First-principles data

With r2SCAN+rVV10, we obtain for Fm-3m InTe(100) on Fm-3m KCl(100) (remark: this method failed a lab check: work of separation) a work of separation W_sep of 0.308 J m-2.
Calculations on a film of fcc Ag(110) on cubic BaZrO3(100), lattice match 2 with r2SCAN+rVV10 (remark: this method failed a lab check: work of separation) yield a work of separation W_sep of 1.07 J m-2.
With r2SCAN+rVV10, we obtain for CaCdAsF (P4/nmm) a mean atomic volume of 19.0 A^3/atom.
With r²SCAN, we obtain for MoTe3O12 (P-1) a r2SCAN high-frequency relative permittivity of 5.43.
Calculations on a film of fcc Pt(100) on TaN(11-20) (P-62m) with r2SCAN+rVV10 yield a shortest nearest-neighbour distance across the interface of 2.00 angstrom.
Calculations on Zr4Ta5Os2Al (Amm2) with r²SCAN yield a K0 of 178 GPa.
Calculations on In0.5Al0.375Ga0.125As/In0.125Ga0.875As0.125Sb0.875 on InP(001) with HSE06+SOC yield a conduction band discontinuity ΔEc (positive if higher in In0.125Ga0.875As0.125Sb0.875) of 0.336 eV, a valence band discontinuity ΔEv (positive if higher in In0.5Al0.375Ga0.125As) of -1.01 eV, a calculated energy gap of In0.5Al0.375Ga0.125As of 1.19 eV and a calculated energy gap of In0.125Ga0.875As0.125Sb0.875 of 0.517 eV.
Calculations on F-43m ZnTe(111)A on R-3m Bi2GeTe4(0001), fit 2 with r2SCAN+rVV10 with HSE06 band edges yield a valence band discontinuity ΔEv (positive if higher in ZnTe) of 0.653 eV and a conduction band discontinuity ΔEc (positive if higher in ZnTe) of 2.34 eV.
Calculations on Pm-3m ScPd3(100) on Fm-3m CaS(100), fit 2 with r2SCAN+rVV10 (remark: this method failed a lab check: work of separation) yield a work of separation W_sep of 1.30 J m-2.
Calculations on NaCl-type ScAs with r2SCAN+rVV10 yield a density of 4.90 g/cm^3, a decomposition energy ΔEd (compound minus competing phases) of -405 meV/atom, an E_coh of 5.25 eV per atom and a DOS at the Fermi level of 0.11 per eV per atom. As measured, ScAs (Fm-3m) has a cohesive energy of 945 kJ/mol (heats of formation).
With r2SCAN+rVV10 with HSE06 band edges, we obtain for cubic SrO(100) grown on rhombohedral Sr3P2O8(01-12) a valence band discontinuity ΔEv (positive if higher in SrO) of 2.07 eV and a conduction band discontinuity ΔEc (positive if higher in SrO) of -0.692 eV.
With PBEsol, we obtain for ZrTi3Re4 (Im-3m) a density of 13.23 g/cm^3, a decomposition energy ΔEd (compound minus competing phases) of 110 meV/atom and a DOS at the Fermi level of 0.69 per eV per atom.